According to rev-vdW-DF2, the ordered Sn0.5Ge0.5(10-10) surface (space group P63mc) (slab thickness 7.4 Å, H-passivated) has an electron affinity (EA) of 4.1 eV.
According to rev-vdW-DF2, the (100) surface of PtCu2 (space group I4/mmm) (4.1 Å film) (remark: doubtful: it includes the strain energy of another functional's geometry) has a surface energy per unit area of 2.1 J/m^2.
At the WC level, As on the P site in In4NP2Sb (space group P-4m2) (site fraction 1/8) (remark: doubtful: it includes the strain energy of another functional's geometry) shows a substitution energy E_sub of 0.0 eV.
According to LDA, RuSi2 (space group Fm-3m) has an a of 5.595 Å, a volumetric mass density of 5.963 g/cm³, an average nearest-neighbor distance of 2.423 Å and an average distance from Ru to its 8 nearest neighbors of 2.423 Å.
At the PBEsol level, the (11-20) surface of Nb2CN (space group P3m1) (4.9 Å film) shows a work function Φ of 4.0 eV.
At the PBE+D3(BJ) level, Cl on the Se site in ordered MoS1.5Se0.5 (space group Pmm2) (site fraction 1/4) (remark: doubtful) shows a net μ_spin per cell of 0.110 Bohr magnetons and a highest spin magnetic moment among all atomic sites of 0.032 Bohr magnetons.
According to LAK, Ga on the Cd site in CdCr2S4 (cadmium chromium sulfide) (space group I41/amd) (site fraction 1/4) (remark: doubtful: the moment doesn't fit the electron count, so bands are partly filled on this k-mesh) has a net μ_spin per cell of 24.88 Bohr magnetons and a highest spin magnetic moment among all atomic sites of 3.155 Bohr magnetons.
At the PBEsol level, the FeNi(001) surface (space group Pmma) (12.9-Å-thick slab) shows a work function Φ of 4.6 eV.
According to PBE, the Al2GaNP2(11-20) surface (space group P3m1) (3.6-Å-thick slab) has an ionization potential of 5.5 eV.
At the PBE level, the L10 GaTi(101) surface (space group P4/mmm) (9.1-Å-thick slab) shows a density of states within about 0.2 eV of the Fermi energy of 1.064 states/eV per atom.
According to PBEsol, a neutral S vacancy (site 1 of 2) in Zn3S2Se (space group R3m) (24-atom cell) has an average outward relaxation of the first-neighbor shell around the defect of -0.184 Å and a largest displacement of a host atom of 0.644 Å.
According to PBE, Fe2Ni (space group P-3m1) has an a of 4.037 Å and a c of 2.470 Å.
At the PBE+rVV10L level, As on the Bi site in a sheet of BiI2LaO2 (site fraction 1/4) (remark: doubtful) shows an electron affinity (EA) of 4.2 eV.
At the PBE level, the NiPtV(110) surface (space group Imm2) (10.8-Å-thick slab) shows a work function Φ of 5.0 eV.
According to PW91, an ultrathin sheet of SnO (tin monoxide) has an electron affinity (EA) of 2.1 eV.
According to PBEsol, Ag on the Zn site in N2Sr2Zn (space group I4/mmm) (site fraction 1/5) has an a of 3.797 Å, a c of 12.84 Å, a ⟨dNN⟩ (dopant site, 2-fold coordination) of 2.026 Å and a volumetric strain based on volume per atom of 0.216 %.
At the r²SCAN level, a neutral Li vacancy in LiPd7 (space group Fm-3m) (32-atom cell) shows an average outward relaxation of the first-neighbor shell around the defect of -0.022 Å and a largest displacement of a host atom of 0.022 Å.
At the PBEsol level, YAlGaN3 (space group Cc) shows a volumetric mass density of 4.952 g/cm³, an average nearest-neighbor distance of 1.957 Å, an a of 10.18 Å, a b-axis length of 5.808 Å, a c of 5.163 Å and an interaxial angle β in the conventional cell of 90.03 °.
At the PBE level, the delta′-dititanium nitride(001) surface (space group I41/amd) (8.8-Å-thick slab) shows a work function Φ of 3.5 eV.
According to AM05, the As2GeOSi(010) surface (space group Cc) (6.3-Å-thick slab) has an ionization potential of 5.0 eV.
At the PBE level, the GePdY(110) surface (space group F-43m) (4.5-Å-thick slab) shows a density of states within about 0.2 eV of the Fermi energy of 0.912 states/eV per atom.
According to PBEsol, a neutral Ag antisite on the Cr site in AgCr4InSe8 (space group F-43m) (28-atom supercell, referenced to the pure elements) has a formation enthalpy of 1.7 eV.
According to PBEsol, ordered Sn0.5Ge0.5S0.5Se0.5 (space group R3m) has a lowest Γ-point phonon frequency excluding acoustic modes (imaginary reported as negative) of 61.76 cm^-1.
At the LDA level, the (001) surface of CoFe (space group Imma) (11.9 Å film) (remark: doubtful: it includes the strain energy of another functional's geometry) shows a surface energy per unit area of 3.1 J/m^2.
According to LDA, the ordered CdSe0.5Te0.5(11-20) surface (space group P3m1) (8.9-Å-thick slab) has an ionization potential of 5.8 eV.
According to r²SCAN+rVV10, a neutral Fe-site vacancy in C16 FeZr2 (in the iron-rich limit, using a cell of 24 atoms) (remark: doubtful: it includes the strain energy of another functional's geometry) has a formation enthalpy of 1.1 eV.
According to PBE+D3(BJ), a sheet of Hf4TiS10 (space group C2/m) (2 layers) has an electron band mass of 0.59 m_e.
At the PBE+D3(BJ) level, a neutral Se-site vacancy (next to 3 W) in ordered W0.5Mo0.5Se2 (space group P-6m2) (+0.75% biaxial strain in the (0001) plane, 24-atom supercell) shows an average outward relaxation of the first-neighbor shell around the defect of -0.077 Å and a largest displacement of a host atom of 0.094 Å.
At the HSE06@PBE level, an ultrathin sheet of 1T-hafnium diselenide (space group P-3m1) (1 ML) shows an electron affinity (EA) of 4.6 eV.
At the PBEsol level, a neutral In-site vacancy (next to 3 As and 1 Sb) in ordered InAs0.5Sb0.5 (space group R3m) (32-atom supercell, referenced to the pure elements) shows a formation enthalpy of 2.7 eV.
According to PBE, monoclinic aluminum niobate (space group C2/m) has a ΔEf of -2.9 eV atom⁻¹.
According to SevenNet-l3i5 (machine-learned potential), O4TaV (space group I-4m2) has a volume of 13 Å^3/atom.